Within mBEEF, hexagonal scandium cobalt iridium boride Sc2Co3Ir3B4 [No. 191] ((2+2) SL) is found to have a DOS near EF (about ±0.4 eV) of 0.401 states/eV per atom.
orthorhombic niobium nickel germanide NbNiGe [No. 62] was studied in PBEsol, where its DOS near EF (about ±0.4 eV) equals 0.615 states/eV per atom.